r²SCAN predicts that the C primary knock-on atom (PKA) in SiC [#186] (4H polytype, on one of the polytype's inequivalent sites, bonded to 4 Si, 192-atom cell at 0 K, kicked along [-0.03 -0.97 1 0.8], 57° from pointing at a bonded neighbour, on a line that passes 1.6 Å from the Si atom 4.1 Å ahead, one trajectory after a recoil of 22.6 eV) (remark: not checked against measurements) has a max. PE over trajectory frames (perfect lattice taken as zero) of 19.57 eV.
HSE06 on r²SCAN geometries gives the O primary knock-on atom (PKA) in Al2O3 (corundum structure, bonded to 4 Al, 190-atom cell at 0 K, kicked about 3° off [-1010], 48° from pointing at a bonded neighbour, on a line that passes 0.1 Å from the O atom 2.5 Å ahead, one trajectory after a recoil of 22.6 eV) (remark: not checked against measurements) a max. PE over trajectory frames (perfect lattice taken as zero) of 17.71 eV.
r²SCAN molecular dynamics gives the N primary knock-on atom (PKA) in Si3N4 (β-Si3N4 structure, off the threefold axes, bonded to 3 Si, 182-atom cell at 0 K, kicked about 3° off the line of one of its bonds, away from that neighbour, 54° from pointing at a bonded neighbour, 93° from the c axis, on a line that passes 0.2 Å from the N atom 4.2 Å ahead, one trajectory after a recoil of 20.6 eV) a PE at 2.72 fs, referenced to the perfect lattice of 2.95 eV, a PE at 3.44 fs, referenced to the perfect lattice of 4.21 eV, a PE at 5.79 fs, referenced to the perfect lattice of 7.73 eV, a PE at 8.5 fs, referenced to the perfect lattice of 9.94 eV, a PE at 11.61 fs, referenced to the perfect lattice of 11.59 eV and a PE at 17.96 fs, referenced to the perfect lattice of 15.05 eV.
r²SCAN molecular dynamics predicts that the Hf primary knock-on atom (PKA) in HfO2 (monoclinic baddeleyite structure, axes a < b < c, β = 99°, bonded to 7 O, 192-atom cell at 0 K, kicked along [1 0.27 -0.19], 39° from pointing at a bonded neighbour, on a line that passes 0.9 Å from the O atom 4.3 Å ahead, one trajectory after a recoil of 11.9 eV) (remark: may be off, as a trajectory didn't conserve energy well) has a PE at 8.04 fs, referenced to the perfect lattice of 0.99 eV, a PE at 14.78 fs, referenced to the perfect lattice of 2.49 eV, a PE at 18.45 fs, referenced to the perfect lattice of 3.30 eV, a PE at 29.7 fs, referenced to the perfect lattice of 5.67 eV, a PE at 40.95 fs, referenced to the perfect lattice of 6.84 eV and a PE at 63.45 fs, referenced to the perfect lattice of 7.96 eV.
r²SCAN molecular dynamics predicts that the Si primary knock-on atom (PKA) in Si [#227] (bonded to 4 Si, 144-atom cell at 0 K, kicked along [-0.33 -0.95 -1], 49° from pointing at a bonded neighbour, on a line that passes 0.9 Å from the Si atom 3.7 Å ahead, one trajectory after a recoil of 11.9 eV) has a PE at 37.17 fs, referenced to the perfect lattice of 7.62 eV, a PE at 57.37 fs, referenced to the perfect lattice of 9.27 eV and a PE at 85.28 fs, referenced to the perfect lattice of 10.54 eV.
PBEsol on r²SCAN geometries gives the C primary knock-on atom (PKA) in C [#227] (bonded to 4 C, 184-atom cell at 0 K, kicked along [-1 0.19 0], 47° from pointing at a bonded neighbour, on a line that passes 0.7 Å from the C atom 3.5 Å ahead, one trajectory after a recoil of 35.7 eV) (remark: not checked against measurements) a max. PE over trajectory frames (perfect lattice taken as zero) of 27.41 eV.
r²SCAN predicts that the Ge primary knock-on atom (PKA) in ordered Si0.5Ge0.5 [#216] (bonded to 4 Si, 144-atom cell at 0 K, kicked along [-0.08 -1 -0.75], 33° from pointing at a bonded neighbour, on a line that passes 0.6 Å from the Ge atom 3.9 Å ahead, one trajectory after a recoil of 17.2 eV) (remark: not checked against measurements) has a max. PE over trajectory frames (perfect lattice taken as zero) of 14.32 eV.